[EAM (force field)] CoNi3 [R-3m]: bulk elastic modulus = 180 GPa
[DFT (PBEsol)] Cs2Rb2IBr3 [Cm, no. 8]: bulk elastic modulus = 12 GPa
[PET-OMat-S (machine-learned potential)] W2CuNi [P4/mmm, no. 123]: bulk elastic modulus = 225 GPa
[DFT (PBEsol)] TaWAs2 [Imm2, no. 44]: bulk elastic modulus = 207 GPa
[PET-MAD-S 1.6 (machine-learned potential)] Cs2SrSn2Se2S2 [C2/m]: bulk elastic modulus = 21 GPa
[DFT (PBEsol)] Be2STe [I-42d, no. 122]: bulk elastic modulus = 76 GPa
[DFT (PBEsol)] Ti2VC2Si [P63mc]: bulk elastic modulus = 212 GPa
[DFT (PBEsol)] FrOsF6 [R-3]: bulk elastic modulus = 8 GPa